First-principles data

| crystal | theory | remark | log10 of the pseudo-first-order rate constant in s⁻¹ at 100 Pa of co-reactant and 200 °C | log10 of the pseudo-first-order rate constant in s⁻¹ at 100 Pa of co-reactant and 300 °C | log10 of the pseudo-first-order rate constant in s⁻¹ at 100 Pa of co-reactant and 400 °C |
|---|---|---|---|---|---|
| gas-phase reaction GeBr4 + H2S → GeBr3(SH) + HBr | transition-state theory on ωB97M(2)//PBE0-D3(BJ) | not checked against measurements; the barrier from the reactants' complex may be much higher | -12.4 | -9.7 | -7.7 |
| gas-phase reaction SiH2Cl2 + HF → SiHFCl2 + H2 | transition-state theory on ωB97M-V//PBE0-D3(BJ) | not checked against measurements; the barrier from the reactants' complex may be much higher | -10.4 | -8.0 | -6.3 |
| gas-phase reaction Nb(OEt)5 + H2 → NbH(OEt)4 + EtOH | transition-state theory on ωB97M(2)//PBE0-D3(BJ) | not checked against measurements; the saddle lies below the separated products | -9.0 | -6.8 | -5.3 |
| the gas-phase reaction TiCp2Cl2 + H2O → TiCp2Cl(OH) + HCl | transition-state theory on ωB97M(2)//PBE0-D3(BJ) | not checked against measurements; the barrier from the reactants' complex may be much higher | -8.4 | -6.6 | -5.4 |
| gas-phase reaction MoO2Cl2 + H2 → MoO2HCl + HCl | transition-state theory on r2SCAN-D4//PBE0-D3(BJ) | not checked against measurements | -11.7 | -8.9 | -7.0 |
| gas-phase reaction W(NtBu)2(NMe2)2 + HF → W(NtBu)2F(NMe2) + HNMe2 | transition-state theory on ωB97M-V//PBE0-D3(BJ) | not checked against measurements; the reactants first form a complex; the barrier from the reactants' complex may be much higher | 4.3 | 3.9 | 3.6 |
| gas-phase reaction SiBr4 + NH3 → SiBr3(NH2) + HBr | transition-state theory on ωB97M-V//PBE0-D3(BJ) | not checked against measurements; the barrier from the reactants' complex may be much higher | -3.7 | -2.6 | -1.8 |
| gas-phase reaction TiCp(OMe)3 + HF → TiCpF(OMe)2 + MeOH | transition-state theory on CCSD(T)//PBE0-D3(BJ) | not checked against measurements; the reactants first form a complex; the barrier from the reactants' complex may be much higher | 2.9 | 2.7 | 2.6 |
| gas-phase reaction ZrI4 + H2O → ZrI3(OH) + HI | transition-state theory on ωB97M(2)//PBE0-D3(BJ) | not checked against measurements; the barrier from the reactants' complex may be much higher | 0.0 | 0.6 | 1.1 |
| gas-phase reaction BiEt3 + NH3 → BiEt2(NH2) + C2H6 | transition-state theory on ωB97M-V//PBE0-D3(BJ) | not checked against measurements; the barrier from the reactants' complex may be much higher | -17.8 | -14.2 | -11.7 |
| gas-phase reaction Te(OtBu)2 + NH3 → Te(NH2)(OtBu) + tBuOH | transition-state theory on r2SCAN-D4//PBE0-D3(BJ) | not checked against measurements; the barrier from the reactants' complex may be much higher | -6.3 | -4.8 | -3.7 |
| gas-phase reaction Zr(OEt)4 + NH3 → Zr(NH2)(OEt)3 + EtOH | transition-state theory on ωB97M-V//PBE0-D3(BJ) | not checked against measurements; the saddle lies below the separated products; the barrier from the reactants' complex may be much higher | -2.3 | -1.5 | -0.9 |
| gas-phase reaction B(OtBu)3 + NH3 → B(NH2)(OtBu)2 + tBuOH | transition-state theory on CCSD(T)//PBE0-D3(BJ) | not checked against measurements; the barrier from the reactants' complex may be much higher | -11.1 | -8.8 | -7.1 |
| gas-phase reaction Mo(NMe2)4 + HF → MoF(NMe2)3 + HNMe2 | transition-state theory on CCSD(T)//ωB97M-V | not checked against measurements; the saddle lies below the separated products; the reactants first form a complex; a lower saddle may have been missed; the barrier from the reactants' complex may be much higher | 6.7 | 6.0 | 5.6 |
| the gas-phase reaction Ru(EtCp)Et(CO)2 + NH3 → RuEt(NH2)(CO)2 + EtCpH | transition-state theory on PBE0-D3(BJ) | not checked against measurements; the saddle lies below the separated products; the barrier from the reactants' complex may be much higher | -13.3 | -10.7 | -8.8 |
| gas-phase reaction InCp + H2O → In(OH) + CpH | transition-state theory on PBE0-D3(BJ) | not checked against measurements; the saddle lies below the separated products; the barrier from the reactants' complex may be much higher | -3.0 | -1.9 | -1.1 |